Simulation summary

Compound & Case & Method & Remark & Result \\
\hline
near-interface O vacancy complexed with 2 F atoms at a-Al$_{2}$O$_{3}$/β-Ga$_{2}$O$_{3}$(-201) & 0.7 Å from interface 2 on the amorphous Al$_{2}$O$_{3}$ side & HSE06 & one site in one model; the glass itself may hold the carrier; includes a wider rearrangement of the stack; this method missed its lab check & thermodynamic transition level ε(+1/0) relative to the β-Ga$_{2}$O$_{3}$ VBM 0.98 eV \\
H_i near the amorphous-SiO$_{2}$/β-Ga$_{2}$O$_{3}$(-201) heterointerface & 5.2 Å into the β-Ga2O3 from interface 1, bonded to 1 O at charge +1, bonded to 1 Ga at charge -1 & HISS & one site in one model; a metastable level in HSE06; the H stays a proton, with its electrons on the stack's own atoms; the same calculation in HSE06 missed its lab check & thermodynamic transition level ε(0/-1) relative to the β-Ga$_{2}$O$_{3}$ VBM 3.63 eV \\